DFT results

We ran HSE06+SOC on conduction electrons in monoclinic Cu₂ZnIn₂S₅ in Cm and found that its Seebeck coefficient (1e+18 cm⁻³ doping, 300 K) is -265 μV/K, its Seebeck coefficient (1e+19 cm⁻³ doping, 300 K) is -102 μV/K and its Seebeck coefficient (1e+20 cm⁻³ doping, 300 K) is -28 μV/K. We ran HSE06+SOC on holes in orthorhombic ZnAlON in Pmc2₁ and found that its Seebeck coefficient (1e+18 cm⁻³ doping, 300 K) is 619 μV/K, its Seebeck coefficient (1e+19 cm⁻³ doping, 300 K) is 421 μV/K, its Seebeck coefficient (1e+20 cm⁻³ doping, 300 K) is 226 μV/K and its Seebeck coefficient (1e+21 cm⁻³ doping, 300 K) is 61 μV/K. When holes in orthorhombic TlCdCl₃ in Pnma is calculated with HSE06+SOC, the Seebeck coefficient (1e+18 cm⁻³ doping, 300 K) is 591 μV/K, the Seebeck coefficient (1e+19 cm⁻³ doping, 300 K) is 392 μV/K, the Seebeck coefficient (1e+20 cm⁻³ doping, 300 K) is 195 μV/K and the Seebeck coefficient (1e+21 cm⁻³ doping, 300 K) is 38 μV/K. We ran r2SCAN+SOC on holes in monoclinic ordered Bi₂Te₂.₅S₀.₅ in Cm (remark: The undoped crystal's own electrons and holes change the coefficient by 10 μV/K or more up to 10¹⁹ per cm³ at 300 K, up to 10²⁰ at 600 K and up to 10²⁰ at 900 K, and the second set's often at heavier doping and lower temperature too. Those values, of which some even have their sign reversed, hang on the gap, and on giving electrons and holes the same relaxation time. r2SCAN usually makes a gap too narrow. HSE06 gives these bands a gap of 0.04 eV) and found that its Seebeck coefficient (1e+18 cm⁻³ doping, 300 K) is 24 μV/K, its Seebeck coefficient (1e+19 cm⁻³ doping, 300 K) is 204 μV/K, its Seebeck coefficient (1e+20 cm⁻³ doping, 300 K) is 133 μV/K and its Seebeck coefficient (1e+21 cm⁻³ doping, 300 K) is 24 μV/K. We ran HSE06+SOC on holes in rhombohedral SiP₂Se₆ in R3 and found that its Seebeck coefficient (1e+18 cm⁻³ doping, 300 K) is 709 μV/K, its Seebeck coefficient (1e+19 cm⁻³ doping, 300 K) is 510 μV/K, its Seebeck coefficient (1e+20 cm⁻³ doping, 300 K) is 315 μV/K and its Seebeck coefficient (1e+21 cm⁻³ doping, 300 K) is 130 μV/K. When conduction electrons in hexagonal GaS is calculated with HSE06+SOC, the Seebeck coefficient (1e+18 cm⁻³ doping, 300 K) is -617 μV/K, the Seebeck coefficient (1e+19 cm⁻³ doping, 300 K) is -419 μV/K, the Seebeck coefficient (1e+20 cm⁻³ doping, 300 K) is -225 μV/K and the Seebeck coefficient (1e+21 cm⁻³ doping, 300 K) is -56 μV/K. We ran HSE06+SOC on holes in tetragonal ordered In₀.₅Al₀.₅Te in I4/mcm and found that its Seebeck coefficient (1e+18 cm⁻³ doping, 300 K) is 376 μV/K, its Seebeck coefficient (1e+19 cm⁻³ doping, 300 K) is 240 μV/K and its Seebeck coefficient (1e+20 cm⁻³ doping, 300 K) is 83 μV/K. When holes in orthorhombic BaSrZnAs₂ in Cmc2₁ is calculated with HSE06+SOC, the Seebeck coefficient (1e+18 cm⁻³ doping, 300 K) is 402 μV/K, the Seebeck coefficient (1e+19 cm⁻³ doping, 300 K) is 218 μV/K, the Seebeck coefficient (1e+20 cm⁻³ doping, 300 K) is 103 μV/K and the Seebeck coefficient (1e+21 cm⁻³ doping, 300 K) is 33 μV/K. We ran HSE06+SOC on holes in rhombohedral Sn₂O₃ in R3̄ and found that its Seebeck coefficient (1e+18 cm⁻³ doping, 300 K) is 438 μV/K, its Seebeck coefficient (1e+19 cm⁻³ doping, 300 K) is 245 μV/K, its Seebeck coefficient (1e+20 cm⁻³ doping, 300 K) is 88 μV/K and its Seebeck coefficient (1e+21 cm⁻³ doping, 300 K) is 30 μV/K. We ran HSE06+SOC on conduction electrons in monoclinic ordered In₀.₅Ga₀.₅F₂ in C2/c and found that its Seebeck coefficient (1e+18 cm⁻³ doping, 300 K) is -410 μV/K, its Seebeck coefficient (1e+19 cm⁻³ doping, 300 K) is -219 μV/K, its Seebeck coefficient (1e+20 cm⁻³ doping, 300 K) is -73 μV/K and its Seebeck coefficient (1e+21 cm⁻³ doping, 300 K) is -54 μV/K. When conduction electrons in monoclinic ordered In₀.₂₅Ga₀.₇₅N in Cm is calculated with r2SCAN+SOC, the Seebeck coefficient (1e+18 cm⁻³ doping, 300 K) is -246 μV/K, the Seebeck coefficient (1e+19 cm⁻³ doping, 300 K) is -90 μV/K and the Seebeck coefficient (1e+20 cm⁻³ doping, 300 K) is -24 μV/K. When conduction electrons in orthorhombic AgNbO₃ in Cmcm is calculated with r2SCAN+SOC, the Seebeck coefficient (1e+18 cm⁻³ doping, 300 K) is -492 μV/K, the Seebeck coefficient (1e+19 cm⁻³ doping, 300 K) is -301 μV/K, the Seebeck coefficient (1e+20 cm⁻³ doping, 300 K) is -155 μV/K and the Seebeck coefficient (1e+21 cm⁻³ doping, 300 K) is -63 μV/K. We ran HSE06+SOC on conduction electrons in trigonal Y₂O₂(CN₂) in P3̄m1 and found that its Seebeck coefficient (1e+18 cm⁻³ doping, 300 K) is -467 μV/K, its Seebeck coefficient (1e+19 cm⁻³ doping, 300 K) is -272 μV/K, its Seebeck coefficient (1e+20 cm⁻³ doping, 300 K) is -108 μV/K and its Seebeck coefficient (1e+21 cm⁻³ doping, 300 K) is -34 μV/K. We ran r2SCAN+SOC on conduction electrons in monoclinic La₂AgP₂O in C2/m (remark: The undoped crystal's own electrons and holes change the coefficient by 10 μV/K or more up to 10¹⁹ per cm³ at 600 K and up to 10²⁰ at 900 K, and the second set's often at heavier doping and lower temperature too. Those values, of which some even have their sign reversed, hang on the gap, and on giving electrons and holes the same relaxation time. r2SCAN usually makes a gap too narrow. HSE06 gives these bands a gap of 0.57 eV) and found that its Seebeck coefficient (1e+18 cm⁻³ doping, 300 K) is -473 μV/K, its Seebeck coefficient (1e+19 cm⁻³ doping, 300 K) is -280 μV/K, its Seebeck coefficient (1e+20 cm⁻³ doping, 300 K) is -112 μV/K and its Seebeck coefficient (1e+21 cm⁻³ doping, 300 K) is -26 μV/K. When conduction electrons in monoclinic ZnMo₂O₇ in P2₁ is calculated with HSE06+SOC (remark: The electrons are so heavy that they may hop rather than move in bands, which the calculation assumes), the Seebeck coefficient (1e+18 cm⁻³ doping, 300 K) is -748 μV/K, the Seebeck coefficient (1e+19 cm⁻³ doping, 300 K) is -550 μV/K, the Seebeck coefficient (1e+20 cm⁻³ doping, 300 K) is -352 μV/K and the Seebeck coefficient (1e+21 cm⁻³ doping, 300 K) is -161 μV/K. We ran HSE06+SOC on holes in argyrodite Li₆O(PO₄)Br (remark: The holes are so heavy that they may hop rather than move in bands, which the calculation assumes) and found that its Seebeck coefficient (1e+18 cm⁻³ doping, 300 K) is 852 μV/K, its Seebeck coefficient (1e+19 cm⁻³ doping, 300 K) is 654 μV/K, its Seebeck coefficient (1e+20 cm⁻³ doping, 300 K) is 456 μV/K and its Seebeck coefficient (1e+21 cm⁻³ doping, 300 K) is 258 μV/K.